GW (G₀W₀@LDA) predicts that tetragonal hafnium dioxide (+1.5% (001) biaxial strain, out-of-plane dimension fixed) has a computed band gap Eg of 6.26 eV. When unstrained HfO2 (phase not stated) is measured, the band gap is 5.6 eV.